According to hybrid DFT (HSE06), PbZnYb [No. 186] (remark: doubtful) has a density of states within about 0.2 eV of the Fermi energy of 0.112 states/eV per atom. According to hybrid DFT (HSE06), RuTiZr2N4(010) surface [No. 11] (4.8 Å thick film) has a density of states within about 0.2 eV of the Fermi energy of 0.232 states/eV per atom. According to DFT-PBEsol, MnSc2Mg(110) surface [No. 123] (6.7 Å thick film) has a density of states within about 0.2 eV of the Fermi energy of 1.187 states/eV per atom, a spin polarisation in the vicinity of the Fermi level of -34.02 % and a maximum site-projected spin moment of 2.593 μB. According to HISS+SOC, AuRhMg2(110) surface [No. 123] (9.1 Å thick film) has a density of states within about 0.2 eV of the Fermi energy of 0.264 states/eV per atom. At the DFT (r2SCAN) level, InSrP(100) surface [No. 62] (11.1 Å thick film) shows a density of states within about 0.2 eV of the Fermi energy of 0.383 states/eV per atom. At the hybrid DFT (HSE06) level, RuMo2V3(010) surface [No. 65] (6.4 Å thick film) shows a density of states within about 0.2 eV of the Fermi energy of 0.655 states/eV per atom. At the hybrid DFT (HSE06) level, PtTa(100) surface [No. 51] (16.1 Å thick film) shows a density of states within about 0.2 eV of the Fermi energy of 0.478 states/eV per atom. According to SCAN+rVV10, the (110) surface of Co2AlSi [P4/mmm] (7.6 Å film) has a density of states within about 0.2 eV of the Fermi energy of 0.838 states/eV per atom. At the rev-vdW-DF2 level, a sheet of ZrSe2 [P-6m2] (3 layers) shows a density of states within about 0.2 eV of the Fermi energy of 0.330 states/eV per atom. At the DFT-PBEsol level, Hf2PSe(11-20) surface [No. 160] (5.4 Å thick film) shows a density of states within about 0.2 eV of the Fermi energy of 0.511 states/eV per atom. According to r2SCAN+SOC, Zr4PtGa [I422] has a density of states within about 0.2 eV of the Fermi energy of 0.918 states/eV per atom. According to vdW-DF-cx, Hf2Te3(10-10) surface [No. 148] (7.9 Å thick film) has a density of states within about 0.2 eV of the Fermi energy of 0.462 states/eV per atom. At the DFT (r2SCAN) level, InSc2Se(11-20) surface [No. 194] (9.1 Å thick film) shows a density of states within about 0.2 eV of the Fermi energy of 0.731 states/eV per atom. According to hybrid DFT (HSE06), the (100) surface of Sc2MoSi2 [P4/mbm] (13.3 Å film) has a density of states within about 0.2 eV of the Fermi energy of 0.469 states/eV per atom. According to DFT-PBEsol, a (001)-oriented slab of Pd2Ta (~12 Å thick, outermost Pd replaced by Ag) has a density of states within about 0.2 eV of the Fermi energy of 1.073 states/eV per atom. According to DFT (LDA), a (010)-oriented slab of AuPdCa2 (thickness ≈ 9 Å, indices referred to the ordered cell, Pt substituted for the outermost Au) has a density of states within about 0.2 eV of the Fermi energy of 0.310 states/eV per atom.